DFT results

The Pt_{Pd} defect in Ti6PdIn (#200) (1 in 4) was studied in r²SCAN-L (remark: doubtful: it includes the strain energy of another functional's geometry), where its substitution energy equals -1.3 eV.